First-principles data

Formula	Case	Theory	Remark	Harmonic wavenumber [cm-1]
α-cristobalite SiO2(101) with 4.9 single silanols per nm²	band of the C-C stretch of CH2 bonded to two C (mixed with the rock of CH2 bonded to two C; the 2nd highest in wavenumber of 4 such; one mode per cell) at the reacting site after the step O-H* + Ir(EtCp)(cod) → O-Ir(cod)* + EtCpH (cod = 1,5-cyclooctadiene), 1.6 nm² cell	PBEsol	such values missed their lab check in r2SCAN+rVV10; another conformer than in r2SCAN+rVV10; the product may have lower forms	1004